Simulation summary

| compound | symmetry | case | theory | formation enthalpy [eV per atom] |
|---|---|---|---|---|
| Rh3Hg4Tl2 | I4/mcm | - | r²SCAN | 0.0 |
| HfZrO2 | P-6 | - | r²SCAN | -2.8 |
| CsCuO2 | Fd-3m | - | r2SCAN+rVV10 | -0.9 |
| CsTi2Cl7 | P2/c | - | PBE | -1.8 |
| CoVO3 | Cc | - | r2SCAN+U | -2.0 |
| TlI2 | P-3m1 | - | r2SCAN+rVV10 | -0.4 |
| LaMnAl | Amm2 | - | r²SCAN | -0.2 |
| LiAuI3Br | Pc | no spin | r2SCAN+rVV10 | -0.6 |
| Os5ZnB4 | P-6m2 | - | PBE | -0.1 |
| Rh3Be5Si | Amm2 | - | r²SCAN | -0.4 |
| CaUMoO6 | P-1 | - | r2SCAN+U | -3.0 |
| KCuO | I4_1/amd | - | r²SCAN | -1.0 |
| TmRh4B4 | P4_2/nmc | - | PBE | -0.6 |
| RbScF4 | Cmc2_1 | - | r²SCAN | -3.9 |
| Eu3Bi2Te2S4 | R-3m | - | r2SCAN+rVV10 | -1.5 |
| CsMnIO6 | P312 | - | r²SCAN | -1.2 |
| Rb3ZnCl5 | Fm-3m | - | r2SCAN+rVV10 | -2.0 |
| EuPt5H3 | P6mm | - | r²SCAN | -0.3 |
| SiBr4 | P21/c | - | r2SCAN+D4 | -0.9 |
| CdAsO2F | P1 | - | HSE06+D3 | -1.5 |
| TaWB2 | Amm2 | - | r²SCAN | -0.6 |
| BeCN2 | P2_1/c | - | r²SCAN | -0.6 |
| ordered BiSeI0.5Cl0.5 | P2_1/m | - | r2SCAN+D3 | -0.6 |
| LiGeI3 | Cm | - | r2SCAN+D4 | -0.7 |